Calculated properties

At the DFT-PBEsol level, W3TiN4 (space group Pm) shows a formation energy of -0.57 eV per atom.
At the r²SCAN+SOC level, Mg2Zn4S5Te (space group P3) shows a formation energy of -1.12 eV per atom.
At the MS-PBEl level, Mg₃Sc₃Au₂ intermetallic (space group P6̄2m, #189) shows a formation energy of -0.52 eV per atom.
At the DFT (LDA) level, V₆N₂O (space group P3̄1m, #162) shows a formation energy of -1.28 eV per atom.